Simulation summary

formula; space group; case; functional; remark; formation energy per atom [eV per atom]; measured
MnFe₂Pd₃Ni₆; Pmm2; -; DFT (PBEsol); -; -0.06; -
NaGdTe₂; Fd3̄m; -; PBE+U; -; -1.52; -
InNaS; Pma2; -; PET-MAD-S 1.6 (machine-learned potential); doubtful: it includes the strain energy of another functional's geometry; -0.79; -
NaAgSc₂Te₄; P4/mmm; -; DFT (PBE); -; -0.82; -
CsH₂PO₃Te; Cm; -; DFT-LDA; doubtful: it includes the strain energy of another functional's geometry; -1.58; -
Ga₄TeSe₂S; P3m1; -; PBEsol+D3; -; -0.53; -
InS (indium(II) sulfide); C2/m; -; r2SCAN+D3(BJ); -; -0.76; InS (Pnnm): formation enthalpy = -138.1 kJ/mol (298.15 K)
Fe₃Co₆GeSi₂; P3̄m1; -; AM05; doubtful: it includes the strain energy of another functional's geometry; -0.35; -
TaMo7; P2/m; -; PET-OMat-S (machine-learned potential); -; -0.05; -
TiNbCAs; R3m; -; r2SCAN meta-GGA; doubtful: it includes the strain energy of another functional's geometry; -0.78; -
PtTiMo₂Te₈; Pmm2; -; DFT (PBE); doubtful: it includes the strain energy of another functional's geometry; -0.21; -
Ti₂WVSi₄; Pmmm; -; DFT (PBEsol); -; -0.40; -
TaMnB4; P63mc; spins ferromagnetic; DFT (PBEsol); -; -0.48; -
W₂Mo₂SeS₇; Cm; -; PET-OMat-S+D3(BJ) (machine-learned potential); -; -0.93; -
TiTaAl₂; P2/m; -; PET-OMat-S (machine-learned potential); -; -0.14; -
Al₃PSb₂; P3m1; -; PET-OMat-S (machine-learned potential); -; -0.23; -
Sr₃HfTiO₇; I4mm; -; MACE-MPA-0 (machine-learned potential); -; -3.32; -
In₃Li₅O₄; C2/m; -; DFT (PBE); -; -1.14; -
W₂Se₃Te; Pmc2₁; -; optB88-vdW; doubtful: it includes the strain energy of another functional's geometry; -0.37; -
Hf2Ge2PI; P4mm; -; PET-OMat-S (machine-learned potential); -; -0.53; -
TiCo₆Si₂Ge₄; P6̄m2; -; DFT (PBE); doubtful: it includes the strain energy of another functional's geometry; -0.30; -
SiSn; P3m1; -; SevenNet-l3i5 (machine-learned potential); -; 0.17; -
Au₃Sn₃Si; Cm; -; r2SCAN meta-GGA; -; -0.03; -
GeSb₂S₂Te₂; R3m; -; r2SCAN+rVV10; doubtful: it includes the strain energy of another functional's geometry; 0.03; -